Computed values

Within r²SCAN+rVV10, a head-to-tail 90° (101) domain wall in tetragonal PbTiO3 containing a substitutional N_O defect (q = -1, defect at (x, y, z) = (0, 0.5, 0.5) in the nonpolar parent cell, 1 defect/89 Å² of DW) (remark: not checked against measurements; the periodic cell distorts the wall's potential step; uncorrected for its images' field, which can attract the wall; a lower bound) is found to have an overall DW propagation barrier across the defect site (easier direction) of 0.163 eV and a highest overall energy barrier for domain-wall motion past the defect in the harder direction of 0.237 eV.